Simulation summary

1. Cl adatom on clean Cu(110), 0.93 adsorbates per nm²: rev-vdW-DF2 shortest interfacial Cl-Cu bond, adsorbate Cl to substrate Cu 2.26 Å